DFT results

TASK run on ordered Sc0.25Ga0.25Al0.5N (Cmmm, no. 65), under 12 GPa finished: calculated band gap = 3.06 eV
PBEsol run on B2Mn2Rh (Cmmm, no. 65), shear strain of +1.5% between the [010] and [001] directions finished: magnetization M = 0.76 μ_B/atom
HSE06 run on zinc-blende AlN, shear strain of +2.4% between the [001] and [110] directions finished: calculated band gap = 4.44 eV; vs expt.: unstrained AlN (zinc blende, F-43m): band gap = 5.34 eV (indirect)
HSE06 run on ordered Mg0.4Cd0.2Zn0.4Se (R3m, no. 160), +0.5% (0001) biaxial strain finished: calculated minimum direct band gap = 2.189 eV
r²SCAN run on Al3Rh4Ti (P4/mmm, no. 123) finished: unit-cell parameter a = 4.248 Å, c lattice constant = 6.034 Å, density ρ = 8.241 g cm⁻³, ⟨d_NN⟩ = 2.600 Å
PBEsol run on AuBi2Ni (P-3m1, no. 164) finished: bulk modulus = 95 GPa
PBEsol run on GeSnSe2 (C2/m) finished: average volume per atom = 24.0 Å³/atom
PBEsol0 run on ordered In0.2Ga0.4Al0.4Sb (I-4m2, no. 119) finished: average volume per atom = 29.4 Å³/atom
r²SCAN run on KTlPb2Cl6 (R3), +1% biaxial strain in the (10-10) plane finished: c lattice constant = 19.30 Å, density ρ = 4.288 g cm⁻³, ⟨d_NN⟩ = 2.926 Å, minimum distance from K to its nearest neighbors = 3.145 Å, d_max from K to its first coordination shell = 3.237 Å, (10-10) out-of-plane strain = -1.278 %
SevenNet-l3i5 (machine-learned potential) run on C5Mo2Si3 (R3m, no. 160), -0.5% strain applied along the [0001] axis finished: average volume per atom = 11.4 Å³/atom
HSE06 run on AlCoHfIr (F-43m, no. 216) (remark: without LO-TO splitting) finished: ω_max(Γ) = 276 cm^-1
PET-MAD-S 1.6 (machine-learned potential) run on TiOsP (P-62m) finished: heat of formation = -0.92 eV per atom
LDA run on InLuZn2 (Fm-3m, no. 225) finished: average volume per atom = 17.9 Å³/atom
GW (G₀W₀@PBE) run on AuCu2PS4 (I-42m) finished: calculated band gap = 1.39 eV
PBEsol run on O5VW (Amm2, no. 38), in the RuWO5 lattice finished: DOS near E_F (about ±0.2 eV) = 0.417 states/eV per atom, spin polarization near E_F = 81.38 %, maximum local spin moment = 0.671 Bohr magnetons
r²SCAN run on TaNbCo4Al6 (I4/mmm) (remark: without LO-TO splitting) finished: ω_max(Γ) = 408 cm^-1
r²SCAN run on AlAs3Ga3N (Pmm2, no. 25) finished: lowest Γ-point phonon frequency excluding acoustic modes (imaginary reported as negative) = 68.44 cm^-1
GFN1-xTB (tight binding) run on Si2SnGe (Cc) finished: average volume per atom = 24.6 Å³/atom
PBEsol+SOC run on AlPtSn (F-43m, no. 216) finished: heat of formation = -0.65 eV per atom
vdW-DF2 run on BaO6PbS (P312, no. 149) finished: lowest Γ-point phonon frequency excluding acoustic modes (imaginary reported as negative) = 57.52 cm^-1
GW (G₀W₀@HSE06) run on Ga2Sc2AlN5 (R3m), at 12 GPa finished: calculated minimum direct band gap = 2.773 eV
HSE06 run on AuF4Na (I4/mcm, no. 140) finished: calculated minimum direct band gap = 4.451 eV
LAK run on As2La6P3Sb (C2/m, no. 12) finished: DOS near E_F (about ±0.4 eV) = 0.081 states/eV per atom
HSE06 run on Al2GaP3 (I-4m2, no. 119), -1.2% strain applied along the [001] axis finished: calculated minimum direct band gap = 2.487 eV
r²SCAN run on C2HfNbTa (Imm2, no. 44), -2% (001) biaxial strain (remark: without LO-TO splitting) finished: ω_max(Γ) = 678 cm^-1
PBEsol run on ordered BaLaAs0.5P0.5 (Imma, no. 74) finished: heat of formation = -0.88 eV per atom
LDA run on CsO2Tl (R-3m, no. 166), (0001) plane strained biaxially by -2.25%, remaining dimensions unchanged finished: low-frequency dielectric constant = 14.6
PBEsol run on MnPd3 (R-3m) finished: magnetization M = 1.10 μ_B/atom
PBEsol run on CoSbTe (P213, no. 198) finished: average volume per atom = 19.6 Å³/atom
HSE06 run on zircon-type O4ScV, under 4 GPa finished: volume strain ε_V = -2.293 %
r²SCAN run on CdPd2Ti (P4/mmm, no. 123), in the TiPd2In lattice finished: basal-plane ρλ = 10.72 10⁻¹⁶ Ω m², ρλ figure of merit for c-axis transport = 9.603 10⁻¹⁶ Ω m²
LAK run on GeSiW (F222, no. 22) finished: heat of formation = 0.19 eV per atom